Calculated properties

| Formula | Space group | Case | Method | Result |
|---|---|---|---|---|
| Li6HgBi | No. 123 | - | r2SCAN+rVV10 | magnetic moment 0.00 Bohr magnetons per atom |
| PtGeS | No. 29 | - | r2SCAN with spin-orbit coupling | r2SCAN+SOC band gap 1.09 eV |
| Li2NiH5 | Imm2 | - | DFT-PBEsol | magnetic moment 0.00 Bohr magnetons per atom |
| Be3PdS4 | P42/mmc | temperature: 300, bands: hse06, carriers: holes, doping: 19 | phonons at Γ and the response to a field (r2SCAN) | static dielectric constant ε_s (AMSET input) 8.4; effective polar phonon energy 58 meV |